Computed values

Hf4CdSnC2 (P-6m2, no. 187) by SevenNet-l3i5 (machine-learned potential) → VRH shear modulus G 47.78 GPa, Hill-averaged Young's modulus 125.3 GPa, elastic modulus C11 182.3 GPa, elastic modulus C12 82.38 GPa, elastic modulus C13 75.49 GPa, elastic modulus C33 166.9 GPa
GeTiO4 (P-42_1m, no. 113) by GLLB-SC → theoretical bandgap 3.5 eV
W (Fm-3m) by PBEsol+SOC → N(E) within ~0.2 eV of EF 0.998 states/eV per atom, ⟨vF⟩ 4.737 10⁵ m/s
Mg6FeNiO8 (Fm-3m) by SevenNet-l3i5 (machine-learned potential) (remark: not the ground state) → softest optical mode frequency at q = 0 (negative if unstable) -118.9 cm-1
PtNiGeSi (Pmn2_1, no. 31), (001)-plane biaxial strain: -1.2% by GGA-PBEsol → N(E) within ~0.2 eV of EF 0.276 states/eV per atom, E(ε) − E(0) 3.454 meV/atom, average in-plane normal stress (+ tensile, − compressive) -3.151 GPa
PbGeSi14 (P-42m, no. 111), (100)-plane biaxial strain: +2% by PET-MAD-S 1.6 (machine-learned potential) → atomic volume 22 Å³ per atom
ordered In1.5Ga0.5S3 (R3, no. 146), -0.75% [11-20] uniaxial strain by GGA-PBE → mean lateral strain ε_lat 0.273 %
InGa5Al2Te8 (P3m1, no. 156) by PET-OMAD-S+D3(BJ) (machine-learned potential) → VRH shear modulus G 19.41 GPa, Hill-averaged Young's modulus 48.98 GPa, elastic modulus C11 72.24 GPa, elastic modulus C12 23.82 GPa, elastic modulus C13 16.32 GPa, elastic modulus C33 55.23 GPa